DFT results

crystal	space group	system	method	remark	result
MgZn7Se8	F-43m	silicon interstitial defect (Si_i), chemically ordered alloy	r²SCAN	the spin is unsure; a lower state may be missing; the guest may have taken a host atom's site	unpaired electrons (charge +4) 0.0
In-Ga-Zn oxide (amorphous, 1:3:2 metal atomic ratio)	-	Ga atom (bonded to 5 O at 1.88 to 2.01 Å), sample 8, generated by quenching, no defect introduced	r²SCAN with semicore states	such values missed their lab check; a learned potential made the glass	quadrupole coupling C_Q of ⁷¹Ga 26.6 MHz
beryllium-doped HfO2 in the polar Pca2_1 phase, Be on 3.12% of cation sites with compensating V_O on 1.56% of O sites	-	epitaxially strained to the (111) plane of the polar phase at +2% biaxial strain, in its own lowest-energy orientation, single Hf31BeO63 SQS	r²SCAN+rVV10	not checked against measurements	shortest edge of the pseudocubic cell 5.060 Å; middle edge of the pseudocubic cell 5.077 Å; longest edge of the pseudocubic cell 5.279 Å
the reaction CH3CH2OH* → CH2CH2OH* + H* on Ru(0001) precovered with 1.9 (Cp) per nm²	-	1.59 nm² cell	RPBE//rev-vdW-DF2	any barrier to entering the layer is left out	energy of the transition state relative to the gas-phase reactant 1.35 eV
In-Ga-Zn oxide (amorphous, 4:1:1 metal atomic ratio)	-	O atom (bonded to 3 In and 1 Zn at 2.08 to 2.30 Å), sample 5, generated by quenching, no defect introduced	LAK on r²SCAN geometries	such values missed their lab check; a learned potential made the glass	quadrupole coupling C_Q of ¹⁷O 1.45 MHz
SiH2Cl adsorbed on Ni-terminated δ-Ni2Si(100) (axes b < a < c) precovered with 22.9 Ni per nm²	-	1.05 nm² surface supercell	r²SCAN+rVV10//rev-vdW-DF2	the same calculation in rev-vdW-DF2 missed its lab check on clean surfaces; may include the slab's own magnetism	formation energy (against SiH4(g), HCl(g) and H2(g)) -3.43 eV; change in adsorption energy from the clean surface (positive if weaker) -0.37 eV
polar Pca2₁ Hf0.5Zr0.5O2 with cation-site fractions of 3.12% La and 3.12% P	-	stress-free, single Hf15Zr15LaPO64 special quasirandom structure, collective polarization reversal through the nonpolar tetragonal intermediate	r²SCAN+rVV10	not checked against measurements	switching barrier 32.0 meV per formula unit; energy of the reversed state relative to the start, with the dopants left in place -6.8 meV per formula unit; spontaneous polarization (half the charge switched along c) 41.4 μC/cm²
adsorbate-free Si0.5Ge0.5(001)-2×1	-	gain peak (mostly the scissor of BH2 bonded to Si) in the infrared difference spectrum (after less before, reacting groups only, field normal to the surface, 20 cm-1 line width) of the step BH3(g) → BH2* + H* (at the two atoms of one dimer (bare Si and bare Si)), 2.5 nm² supercell	r²SCAN+rVV10	not checked against measurements; the product may have lower forms	infrared intensity gained (per cell, as that of one line of the same height) 12 km/mol
pre-reaction complex of the gas-phase ligand exchange MoHCl3 + SiH4 → MoH2Cl2 + SiH3Cl	-	S = 1	PW6B95-D3(BJ)//ωB97X-D3(BJ)	not checked against measurements	enthalpy at 298 K relative to the separated reactants -12.3 kJ/mol
HfZrO4	Pc	zirconium-site aluminum neighboring hafnium-site tungsten (AlZr–WHf), polar orthorhombic phase, Hf and Zr in alternate (001) planes, charge 0, spin 1/2, about C1 symmetry, nucleus: Al with 5 O at 1.81 to 2.06 Å, part of the defect, 3.86 Å from the atom with the most spin	PBEsol on HSE06 geometries	the isotropic part lacks core polarization	isotropic ²⁷Al hyperfine coupling a 0.22 MHz; axial ²⁷Al hyperfine coupling b (A∥ = a + 2b) 0.32 MHz
bare Ni(111)	-	ordered monolayer of the carboxylic acid C12H25NO2 (R-COOH → RCOO* + ½ H2, R = 11-aminoundecyl), 4.81 molecules per nm², 1 per cell	optB88-vdW on rev-vdW-DF2 geometries	not checked against measurements; uncertain by about 0.2 μB	change in the ferromagnetic slab's spin moment on coating 0.2 μB per molecule
CH3CHC on Al-terminated ZrAl3(110) with the ZrAl₃-type (D0₂₃) structure	-	-	rev-vdW-DF2	this method missed its lab check	formation energy (against CH4(g) and H2(g)) 2.79 eV
monoclinic HfO2	-	hafnium-site calcium neighboring oxygen-site nitrogen (CaHf–NO), ground-state structure at each charge state q	DD-r²SCAN	not checked against measurements	relaxation volume (charge 0) 6.9 Å³
bixbyite In2O3	-	indium-site silicon neighboring indium-site titanium (SiIn–TiIn), charge +2, C1 symmetry, local vibrational mode: the 4th highest of 5 found about its light atoms, mostly of atoms other than the defect's Si	r²SCAN	its lab check passed, but had no case like this	harmonic wavenumber 709 cm-1; harmonic wavenumber (³⁰Si in place of ²⁸Si at the defect's Si) 707 cm-1
amorphous In-Zn oxide (In:Zn = 1:3)	-	O atom (bonded to 1 In and 3 Zn; 3.77 Å from the defect) at interstitial H (charge -1; as a hydroxyl; nearest metals In at 2.4 Å, In at 2.5 Å, Zn at 2.6 Å, Zn at 2.8 Å and In at 3.0 Å)	r²SCAN	such values missed their lab check; a learned potential made the glass; it may ionize in a larger cell; metals trap two of the electrons, and in HSE06 such forms are almost never as stable as charge +1	quadrupole coupling C_Q of ¹⁷O -3.71 MHz; field-gradient asymmetry η 0.27
WSi2	I4/mmm	Cl bound to the W vacancy, Cl coordinated by 5 Si, vacancy formation energy included, Cl referenced to Cl2 gas and removed W to elemental W	PBEsol on rescaled r²SCAN geometries	not checked against measurements; vacancy energies converge slowly with the cell's size in this crystal	solution energy (without zero-point energy) 5.50 eV; solution energy (with zero-point energy from r2SCAN) 5.53 eV